With r²SCAN, we obtain for CuCdF4 (I4/mcm) a total magnetic moment per atom of 0.00 Bohr magnetons per atom.

With r²SCAN+rVV10, we obtain for Hg(OH)F (mercury(II) hydroxide fluoride) (P212121) a total magnetic moment per atom of 0.00 Bohr magnetons per atom.

With r²SCAN, we obtain for Fe31Pd32Sb (I4/mmm) a total magnetic moment per atom of 1.69 Bohr magnetons per atom.

Calculations on Fe3Pd2 (I4/mmm) with r²SCAN yield a total magnetic moment per atom of 1.98 Bohr magnetons per atom.

Calculations on Na2BeB2O5 (C2/c) with r²SCAN+rVV10 yield a total magnetic moment per atom of 0.00 Bohr magnetons per atom.

Calculations on Ca2Co12P7 (P-6) with r²SCAN yield a total magnetic moment per atom of 0.36 Bohr magnetons per atom.

Calculations on Zn(NH3)CO3 (Pna21) with r²SCAN+rVV10 yield a total magnetic moment per atom of 0.00 Bohr magnetons per atom.

With r²SCAN+U, we obtain for HoMnO3 (Pnma) (remark: 4f moments left out) a total magnetic moment per atom of 0.80 Bohr magnetons per atom.

With r²SCAN+rVV10, we obtain for BiAuTe (C2/m) a total magnetic moment per atom of 0.00 Bohr magnetons per atom.

Calculations on BaYAgSe3 (Cmcm) with r²SCAN yield a total magnetic moment per atom of 0.00 Bohr magnetons per atom.

With r²SCAN, we obtain for MgNbPt2 (I4/mmm) a total magnetic moment per atom of 0.25 Bohr magnetons per atom.

With HSE, we obtain for SnNb2O6 (tin niobate) (C2/c) a total magnetic moment per atom of 0.00 Bohr magnetons per atom.